| compound | theory | formation energy per atom [eV per atom] | experiment |
|---|---|---|---|
| orthorhombic Cu₄SnS₄ | r2SCAN | -0.33 | formation enthalpy = -327.7 kJ/mol (298 K, EMF) |